DFT results

LaMg₂Zn₂ in I4/mmm, tetragonal / PBEsol / atomic volume 22 Å3/atom
ClOYb in R3̄m, rhombohedral, at 6 GPa / LDA / atomic volume 16 Å3/atom
As₃Ga₂In₂P in R3m, rhombohedral, at 1 GPa / PBEsol / atomic volume 24 Å3/atom
CuGeSbTe in R3m, rhombohedral / PBEsol / atomic volume 27 Å3/atom